Computed values

Within DFT (r2SCAN), Ce substituting for Zr in AlB2-type ZrB2 [P6/mmm] (1 in 8) is found to have a N(E) within ~0.4 eV of EF of 0.275 states/eV per atom.